Computed values

Formula	Case	Functional	Remark	Spin density integrated over the atom's Voronoi cell [electrons]
tetragonal rutile stannic oxide	gallium–vacancy complex (Ga_Sn–V_O), charge +2, spin 1/2, about Cs symmetry, nucleus: Sn with 6 O at 2.04 to 2.10 Å, 4.85 Å from the atom with the most spin, mean of 2 alike	DD-PBE0 on HSE06 geometries	-	0.000
monoclinic zirconium dioxide	osmium replacing zirconium, charge -3, spin 1/2, about C1 symmetry, nucleus: Zr with 7 O at 2.10 to 2.25 Å, 2.9 Å from the atom with the most spin	PBEsol on HSE06 geometries	this charge is never the stable one	-0.021